## Ta2O5 [Cmmm], (010) surface, 6.5 Å film
DFT-PBEsol results
conduction band minimum below the vacuum level: 3.77 eV
experiment: Ta2O5 (phase not stated): electron affinity = 3.3 eV

## GeSiO4 [Cmmm], (010) surface, 9.2 Å film
HSE06@PBE results
conduction band minimum below the vacuum level: 5.12 eV

## AuAlSe2 [Pmn21], sheet, 4 layers
HSE06@PBE results
conduction band minimum below the vacuum level: 4.10 eV

## ordered TlAl0.5In0.5Se2(1 0 0) surface [I-42m, tetragonal], 4.0 Å film
rev-vdW-DF2 results
conduction band minimum below the vacuum level: 4.67 eV

## zinc-blende Si0.5Ge0.5(1 1 0) surface [F-43m, cubic], 11.8 Å film, hydrogen-capped
DFT (LDA) results
conduction band minimum below the vacuum level: 3.70 eV

## ordered Cd0.5Zn0.5Te(11-20) surface [R3m, rhombohedral], 4.5 Å film
PBEsol+D3(BJ) results
conduction band minimum below the vacuum level: 3.41 eV

## Zr2VN3 [P-3m1], (10-10) surface, 5.4 Å film
DFT-PBE results
remark: doubtful
conduction band minimum below the vacuum level: 2.66 eV

## ordered Sc0.6Al0.4N(1 0 0) surface [C2/m, monoclinic], 13.2 Å film
DFT (r2SCAN) results
conduction band minimum below the vacuum level: 2.87 eV

## NaBiS2 [R-3m], (11-20) surface, 8.1 Å film
revPBE results
conduction band minimum below the vacuum level: 2.79 eV

## indium monosulfide, 2D sheet
MS2 results
conduction band minimum below the vacuum level: 3.61 eV

## GaInO3 [R3c], (11-20) surface, 7.9 Å film
DFT (r2SCAN) results
conduction band minimum below the vacuum level: 5.23 eV

## SnPb3O4 [I4mm, tetragonal], 2D sheet, 3 layers
DFT (LDA) results
remark: doubtful
conduction band minimum below the vacuum level: 2.39 eV